crystal & system & method & result \\
\hline
SiO₂(101) surface (α-cristobalite) bearing 4.9 OH/nm² as single silanols & reaction O-Ru(C5H5)* + O3 → O-Ru(C5H5O3)* (oxidant's insertion; following O-H* + RuCp2 → O-Ru(C5H5)* + CpH; the grafted Ru is bonded to one O and one OH of the surface), A = 1.63 nm² per surface cell & r2SCAN+rVV10 & ΔZPE of reaction (separated reactants → product) 0.14 eV \\
otherwise uncovered (10-10) surface of InN & reaction CH3* → CH2* + H* (decomposition of an adsorbed fragment; the group's H moves to a surface N atom that is three or more bonds from its site, and its C atom bonds to a surface In atom that is two bonds from its site) at two bonded surface atoms (In-CH3 and N-H), A = 1.61 nm² per surface cell & r2SCAN+rVV10 & zero-point energy correction to the reaction energy 0.00 eV \\